Simulation summary

Formula, Case, Method, Remark, Result
"amorphous HfO2 with 6.7 OH per nm², carrying the product of O-H* + MoO2Br2 → O-MoO2Br* + HBr", "reaction MoO2Br* + H2 → MoHO2* + HBr, 1.19 nm² cell", r2SCAN+rVV10, one patch of a glass that a learned potential made, Bader charge of the reacting Mo atom at the transition state 2.59 e; Bader charge of the reacting Br atom at the transition state -0.47 e
clean TiN(100), "reaction C12H28NSi* → CH3* + C11H25NSi* at a full inhibitor layer of (dimethylamino)dimethyl(octyl)silane (bound by SiMe2(nOct)(NMe2) → SiC12H28N* + ½ H2; 1.1 per nm²), 1.78 nm² cell", rev-vdW-DF2//r2SCAN+rVV10, r2SCAN+rVV10 missed its lab check on layers' densities and losses; the products may lie far above their lowest places, ΔE_r (products adsorbed on the surface) 1.92 eV